Calculated properties

r2SCAN on HSE06 geometries run on zinc-blende SiC, Al incorporated on the Si sublattice complexed with Al incorporated on the Si sublattice, 3C polytype, charge -1, spin 1/2, about C2v symmetry, nucleus: C with 3 Si at 1.85 to 1.87 Å and 1 Al at 2.01 Å, 3.13 Å from the atom with the most spin, mean of 2 alike (remark: in a test radical the isotropic part was over 25% off the all-electron value) finished: isotropic ¹³C hyperfine coupling constant = 23.2 MHz, ¹³C anisotropic hyperfine parameter b (A∥ = a + 2b) = 11.9 MHz
DD-PBE0 on HSE06 geometries run on cubic diamond (C), substitutional O impurity complexed with a substitutional Sn impurity, charge -1, spin 1/2, about C1 symmetry, nucleus: C with 4 C at 1.52 to 1.55 Å, 2.3 Å from the atom with the most spin finished: isotropic ¹³C hyperfine coupling constant = 22.3 MHz, ¹³C anisotropic hyperfine parameter b (A∥ = a + 2b) = 2.38 MHz, atomic spin population (Voronoi partitioning) = 0.020 electrons